[r2SCAN] Sc2PtGa2 (P4/mbm): lightness in the CIE L*a*b* color space = 73, a* = -1, yellowness (b*) = -2, chroma C* = 2
[r2SCAN] YHfCu10 (Pmmm): lightness in the CIE L*a*b* color space = 82, a* = 2, yellowness (b*) = 8, chroma C* = 8